DFT results

Compound & Space group & System & Functional & Remark & Result \\
\hline
otherwise H-saturated Si(001)(2×1) & - & reaction Si2H6(g) → Si2H5* + H* (dissociative adsorption) at the two atoms of one dimer (bare Si and bare Si), periodic surface cell, 2.36 nm² & HSE06-D3(BJ)//r²SCAN+rVV10 with a ωB97M-V cluster correction & r2SCAN+rVV10 missed its lab check on barriers & energy barrier measured from the adsorbed state 0.27 eV; relative energy of the transition state (zero = separated reactants) -0.30 eV; reverse barrier 2.32 eV; ΔE‡_overall, largest rise from any state to a subsequent one 0.27 eV \\
abstraction TaBr$_5$(g) + H(g) → TaBr$_4$(g) + HBr(g) & - & - & ωB97X-D3(BJ) & - & doublet TS entropy relative to isolated reactants (T = 298 K, p = 1 bar) -80.3 J/(mol K); vibrational zero-point component of Δ‡H on the doublet PES referenced to the separated reactants 3.2 kJ/mol \\
clean Cu(111) & - & surface Cu atom (bonded to 9 Cu, and to Ru of the adsorbate; level with the adsorbate-free surface's top heavy atom) beside reacted tricarbonyl(1,3-cyclohexadiene)ruthenium (split into C8H8O2Ru (on Cu) and CO (on Cu)), surface concentration Γ = 1.14 nm⁻² & PBEsol ΔSCF on r²SCAN+rVV10 geometries & its lab check passed, but had no case like this; other products may be lower & Cu 2p3/2 binding energy (referenced to the Fermi level, calibrated to one measured line) 932.64 eV; XPS chemical shift of Cu 2p3/2 from the substrate component -0.17 eV \\
(110)-oriented SrTiO$_3$/CaHfO$_3$ perovskite superlattice & - & 1 and 1 cation planes in turn, stress-free, space group Ccc2 & r²SCAN+rVV10 & not checked against measurements & mean distance between titanium and its coordinating neighbours 1.924 angstrom; minimum first-shell bond length R$_{min}$ of Ti 1.798 angstrom; effective coordination number (ECoN) of Ti 5; max. Ti displacement from ideal site 0.23 angstrom; max. O displacement from ideal site 0.48 angstrom \\
α-quartz silica & - & germanium at the silicon position (Ge$_{\mathrm{Si}}$), charge 0, atom: Si with 4 O at 1.61 to 1.62 Å, 4.9 Å from the defect & HSE06 ΔSCF on r²SCAN geometries & such values missed their lab check; the frozen core may make Si's shifts 10 to 20% too large & Si 2p BE shift vs. pristine crystal 0.03 eV \\
a bilayer of WSSe (S-W-Se from the bottom) in AbA BaB stacking & - & sites lettered from the bottom, anions in capitals & optB86b-vdW & not checked against measurements & ΔV (top vacuum − bottom vacuum) 1375.8 mV; interlayer shear mode frequency in the rigid-layer approximation 16.3 1/cm; interlayer breathing mode frequency in the rigid-layer approximation 28.1 1/cm \\
two-atom system of uncharged In and Pt in free space & - & lowest-energy state found, with respect to the isolated atoms & scalar-relativistic PBE0 & not checked against measurements; lacks spin-orbit coupling, which matters here & E$_{int}$ at R = 1.1 Å 195.2 eV; E$_{int}$ at R = 1.2 Å 126.2 eV; E$_{int}$ at R = 1.3 Å 81.78 eV; E$_{int}$ at R = 1.4 Å 52.22 eV; E$_{int}$ at R = 1.5 Å 32.52 eV; E$_{int}$ at R = 1.6 Å 19.57 eV \\
wurtzite GaN with Ca on 12.5% of the cation sites and Zr on 12.5% of the cation sites & - & stress-free, one quasi-random Ga36Ca6Zr6N48 cell & r²SCAN+rVV10 & - & mean q$_B$(Ga) 1.64 e; mean q$_B$(Zr) 2.29 e; mean q$_B$(Ca) 1.45 e; mean q$_B$(N) -1.69 e \\
subsurface H interstitial in Al(111) & - & 2.0 hydrogen atoms per nm², in the most stable of the sites lying up to 2.15 Å under the surface & rev-vdW-DF2 & - & maximum atomic displacement d$_{max}$ in the host 0.27 angstrom; host-lattice distortion energy E$_{dist}$ 0.17 eV \\
boron nitride & No. 216 & oxygen at the nitrogen position (O$_{\mathrm{N}}$), total magnetic moment 1 μB for q = 0 and 0 μB for q = -1 & DD-r²SCAN & one charge is never the lowest (negative U) & charge-state transition level (0/-) referenced to the VBM 5.86 eV; charge-state transition level (0/-) under the CBM 0.82 eV \\
gaseous MnBr(CO)5 & - & name: bromopentacarbonylmanganese & ωB97X-D3(BJ) & - & Hirshfeld partial charge on manganese -0.05 e; Hirshfeld partial charge on bromine -0.25 e; least positive Hirshfeld partial charge among the CO ligands 0.01 e; highest sum of the C and O Hirshfeld charges within one carbonyl ligand 0.07 e \\
amorphous In-Ga mixed oxide with a molar In-to-Ga ratio of 3:1 & - & O atom (bonded to 2 In and 1 Ga; to 3 In and 1 Ga without the defect; 2.52 Å from the defect) at an O vacancy holding one H (charge -1; as H on metal; the missing O was bonded to 2 In and 1 Ga; nearest metals In at 2.0 Å, In at 2.0 Å, In at 3.4 Å, In at 3.4 Å and In at 3.5 Å) & LAK on r²SCAN geometries & such values missed their lab check; a learned potential made the glass; metals trap two of the electrons, and in HSE06 such forms are almost never as stable as charge +1 & ¹⁷O quadrupole coupling constant (C_Q) 3.24 MHz \\
gas-phase reaction MoCl5 + Si(OCH3)(OSiH3)3 → Mo(CH3O)Cl4 + SiCl(OSiH3)3 & - & second reactant: a molecular model of a methoxy group; surface modeled: silica & ωB97X-D3(BJ) & - & length of the newly formed Mo–O bond in the first product 1.76 angstrom; MBO of the newly formed Mo–O bond in product 1 1.16; first product's Hirshfeld charge on molybdenum 0.72 e; interatomic distance R(Si-Cl) of the newly created bond in the second product 2.06 angstrom; MBO(Si–Cl) for the new bond in the second product 1.12; q$_{Hirshfeld}$(Si) at the reaction site in the second product 0.57 e \\
the gas-phase dissociative electron attachment e⁻ + GeClI2 → GeI2⁻ + Cl & - & - & r²SCAN-D4//ωB97X-D3(BJ) & not checked against measurements & thermochemical threshold at 0 K 0.44 eV \\
gas-phase reaction Hf(CH3)2Cp2 + SiH3NHSiH3 → Hf(N(SiH3)2)(CH3)Cp2 + CH4 & - & second reactant: a molecular model of an imide bridge; surface modeled: silicon nitride & ωB97X-D3(BJ) & - & internuclear separation of the reacting Hf–C bond in the first reactant 2.25 angstrom; Hf–C Mayer bond order in the first reactant (reacting bond) 1.07; Hirshfeld partial charge on the Hf atom of the first reactant 0.53 e; length of the hydrogen–nitrogen bond that reacts in the second reactant 1.01 angstrom; Mayer bond order of the reacting H-N bond in the second reactant 0.91 \\
a-TiO$_2$ with a surface OH coverage of 4.1 per nm² & - & reaction Ru(tmm)(CO)3 → Ru(tmm)(CO)2* + CO (Ru(tmm)(CO)3 = tricarbonyl(trimethylenemethane)ruthenium) at a full inhibitor layer of trimethoxy(propyl)silane (bound by Si(nPr)(OMe)3 + H* → SiC5H13O2* + CH4O; 2.0 per nm²), less one molecule per cell,, 10 Pa gas pressure, 1.46 nm² cell & transition-state theory on optB88-vdW//r²SCAN+rVV10 & not checked against measurements; an unconfirmed saddle; one patch of a glass that a learned potential made; with estimated vibrations & log10 of the net turnover frequency in s⁻¹ at 150 °C, neglecting competing reactions -13.7; log10 of the net turnover frequency in s⁻¹ at 250 °C, neglecting competing reactions -11.3; log10 of the net turnover frequency in s⁻¹ at 350 °C, neglecting competing reactions -9.6 \\
hydroxylated bixbyite Y2O3(111), with 3.1 bridging OH per nm² & - & reaction OH* + aniline → NHPh* + H2O (surface group's replacement), 1.94 nm² cell & ωB97M-V//r²SCAN+rVV10 & not checked against measurements; a higher saddle may lie on the way; the product isn't quite the equation's & energy barrier measured from the adsorbed state 0.88 eV; relative energy of the transition state (zero = separated reactants) -0.59 eV; barrier for the back reaction out of an intermediate 0.21 eV; effective energy barrier including the desorption step (largest climb from any state to any later state) 2.19 eV \\
a-Al$_2$O$_3$ with a surface OH coverage of 7.2 per nm² & - & reaction BCl3 → BCl2* + Cl*, simulation cell cross-section 1.11 nm² & rev-vdW-DF2//r²SCAN+rVV10 & r2SCAN+rVV10 missed its lab check on barriers; includes a surface proton's move; one patch of a glass that a learned potential made; other bonds change too; the slab has a lower form & reaction barrier from the adsorbed state 0.40 eV \\
adsorbed Si$_2$H$_6$ + adsorbed Cl → adsorbed SiH$_3$SiH$_2$ + adsorbed HCl on Si-terminated CoSi$_2$(111) & - & - & RPBE//rev-vdW-DF2 & an adsorbed state has a lower form, perhaps behind a barrier; a lower minimum lies just before the saddle; DFT didn't follow the whole path & activation energy relative to the separately adsorbed reactants 0.98 eV \\
a parallel bilayer of H-MoTe2 in AbA BcB stacking & - & under a vertical pressure of 4 GPa, sites lettered from the bottom, anions in capitals & HSE06 on r²SCAN+rVV10 geometries & not checked against measurements & VBM at Γ relative to the vacuum level above -4.855 eV; VBM weight on layer 1 from the bottom 47 %; VBM weight on layer 2 from the bottom 53 %; E$_C$(K) − E$_{vac}$,top -3.859 eV; projected weight of the lowest-energy conduction band state on layer 1 from the bottom 100 %; projected weight of the lowest-energy conduction band state on layer 2 from the bottom 0.00 % \\
clean W(110) & - & tetraisopropoxohafnium adsorbed on a full inhibitor layer of acetylacetone (enol) (bound by Hacac → C5H7O2* + ½ H2; 2.7 per nm²), less one molecule per cell,, simulation cell cross-section 1.48 nm² & r²SCAN+rVV10 & not checked against measurements & energy change on adsorption of the intact molecule (negative if bound) -1.38 eV \\
elementary step CHCHCHCHCHCH$_2$CHC* + * → CHCHCHCHCHCHCHC* + H* on θ-CuAl$_2$(001) with Al termination & - & - & RPBE//rev-vdW-DF2 & - & activation energy from the adsorbed reactant 1.04 eV \\
Hf–O scission reaction between H$_3$PO$_4$ and a water-solvated hafnium silicate cluster (Hf(OH)$_3$-OSi(OH)$_3$) & - & 3 additional explicit water molecules, 1 M etchant, pathway in which the metal first binds the incoming group & PBE0-D3(BJ)/SMD//B3LYP-D4 & this method missed its lab check; the metal has fewer neighbors than in many solids, so may react far more easily than its film; the metal may hold too few waters; ωB97M-V's barriers on metals are below measured ones; forms with a further bridge, which can be much lower, were left out & Gibbs free energy barrier at 25 °C (largest rise from the reactants or any preceding minimum, including off-path minima) 58.7 kJ/mol; base-10 logarithm of the per-bond Eyring rate in s⁻¹ at 25 °C and an etchant concentration of 1 mol L⁻¹ 2.5 \\
wurtzite GaN with Sc on 41.7% of the cation sites & - & (0001) film at 0% biaxial strain, one quasi-random Ga28Sc20N48 cell, uniform polarization reversal through the layered hexagonal structure & r²SCAN+rVV10 & this method missed its lab check; real films switch at far lower fields & intrinsic coercive field from the maximum slope of the switching path, forward 21.1 MV/cm; intrinsic coercive field from the maximum slope of the switching path, backward 21.1 MV/cm \\
Ga$_5$Zr$_3$ & No. 63 & r2SCAN-relaxed structure, b < a < c & LAK & - & specific Sharvin conductance, (111) plane 0.323 ×10¹⁵ S/m² \\
β-Si$_3$N$_4$(0001) with NH$_2$ and NH coverages of 6.0 and 6.0 nm⁻² & - & band of the C-H stretch of CH3 bonded to N (the 2nd highest in wavenumber of 3 such; one mode per cell) at the reacting site after the step N-H* + HfCp(NMe2)3 → N-Hf(C5H5)(NMe2)2* + HNMe2, supercell cross-section 1.5 nm² & r²SCAN+rVV10 & the product may have lower forms & average bond length for the stretching mode 1.092 angstrom; axial component of the bond's Cartesian interatomic force constant 29.8 eV/Å² \\
Ga on Ge's site in free-standing monolayer GeSe (puckered) & - & - & rev-vdW-DF2 & not checked against measurements & formation energy when neutral (from solid Ga and diamond-structure Ge) 0.10 eV \\
substitutional Mg on the Ni site at the Σ3 (112)[1$\bar{1}$0] symmetric tilt grain boundary of CsCl-type NiAl & - & solute coverage of one atom per 0.80 nm² & RPBE & not checked against measurements & Rice-Wang ΔW$_{sep}$ per solute, most favorable free-surface site on either side of the fracture (< 0 embrittling) -1.53 eV \\
InGaZnO4 & P2/m & Mn on Ga's site, Ga and Zn ordered in rows, charge +1, spin 3/2, about Cs symmetry, nucleus: Zn with 4 O at 1.96 to 2.04 Å, 3.36 Å from the atom with the most spin, mean of 2 alike & DD-PBE0 on HSE06 geometries & - & C$_Q$(⁶⁷Zn) 12.4 MHz; net spin within the atom's Voronoi cell 0.001 electrons \\
the aqueous cleavage of the Nb-N bond of NbO(OH)2-NHNbO(OH)2 (a cluster model of the oxidised surface of a nitride of Nb) by F⁻ & - & 3 further explicit waters, etchant at 1 mol/L, a path on which the metal first binds the new group & ωB97M-V/SMD//B3LYP-D4 & this method missed its lab check; the vibrations don't confirm a saddle; includes the metal's uptake of water; the metal may hold too few waters; forms with a further bridge, which can be much lower, were left out & electronic energy ΔE of the second TS (rupture of the Nb–N bond) measured from the separated reactants -133.4 kJ/mol \\
an intermediate of the gas-phase ligand exchange AlH(CH3)2 + AlCl3 → AlH(CH3)Cl + Al(CH3)Cl2 & - & singlet, with both the old and the new bonds & ωB97X-D3(BJ) & - & d(Al–C) for the bond formed by the reaction 2.05 angstrom; Mayer bond order of the Al–C bond formed in the reaction 0.72 \\
In-doped wurtzite GaN with In on 16.7% of cation sites & - & (0001) film, ε$_{xx}$ = ε$_{yy}$ = -2%, single SQS cell (Ga$_{40}$In$_8$N$_{48}$), single ferroelectric domain & DFT-LDA & not checked against measurements & elastic stiffness coefficient c11 (Voigt notation) 364 GPa; elastic stiffness coefficient c12 (Voigt notation) 162 GPa; elastic stiffness coefficient c13 (Voigt notation) 112 GPa; elastic stiffness coefficient c33 (Voigt notation) 412 GPa; elastic stiffness coefficient c44 (Voigt notation) 82 GPa \\